DFT results

At the PBEsol on rescaled r2SCAN geometries level, an interstitial P atom in cubic ZrN (Fm-3m) (host N forced off its site and replaced there by P, exposed to 1 bar P2 gas, compound formation suppressed) (remark: not checked against measurements) shows a common logarithm of the equilibrium P-to-host atom ratio in solid solution at 100 °C of -68.7, a common logarithm of the equilibrium P-to-host atom ratio in solid solution at 400 °C of -40.1 and a common logarithm of the equilibrium P-to-host atom ratio in solid solution at 800 °C of -26.8.
At the HSE06 ΔSCF on r2SCAN+rVV10 geometries level, a surface Zn atom (bonded to 4 O; 1.3 Å below the adsorbate-free surface's top heavy atom; one of 2 alike) beside intact adsorbed AlCl3 on hydroxylated wurtzite ZnO(0001), with 5.6 bridging OH per nm² (coverage 0.92 per nm²) (remark: its lab check passed, but had no case like this; the slab has an unscreened polarization field; partly dissociated, with a bond stretched by over 18%; the slab's own field lowers the top's lines by roughly 0.2 eV against the substrate's; its calibration, in a metal, may not carry over; at best metastable, as a reacted form is lower; a bond of the surface opens) shows a Zn 2p3/2 BE (vs. E_vac of the adsorbate-free surface, one-point calibration to experiment) of 1024.76 eV.
According to GGA-PBEsol, the band of the rock of NH2 bonded to Hf (one mode per cell) at the reacting site after the step N-HfCl(NH2)2* + NH3 → N-Hf(NH2)3* + HCl (earlier: HfCl4 binds at N-H and loses Cl as HCl, then NH3 replaces the grafted group's Cl with NH2, releasing HCl (twice)) on β-Si3N4(0001) covered with NH2 (6.0 nm⁻²) and NH (6.0 nm⁻²) (computational cell 1.5 nm² in area) (remark: such values missed their lab check in r2SCAN+rVV10; the product may have lower forms; less sure, as it couples to atoms that were held) has a harmonic normal-mode frequency of 614 cm-1.
At the LAK on r2SCAN geometries level, a Zn atom (bonded to 4 O and 1 H; to 4 O without the defect; 1.71 Å from the defect) at an O vacancy with one H 2.1 Å away (charge -1; as H on metal; the missing O was bonded to 2 In and 2 Zn; the metals nearest to the vacant site are Zn at 1.7 Å, In at 2.0 Å, Zn at 2.3 Å, In at 2.6 Å and Zn at 2.6 Å) in amorphous In-Zn oxide (In:Zn = 1:3) (remark: such values missed their lab check; a learned potential made the glass; it may ionize in a larger cell; metals trap two of the electrons, and in HSE06 such forms are almost never as stable as charge +1) shows a C_Q (e²qQ/h) of ⁶⁷Zn of 26.5 MHz.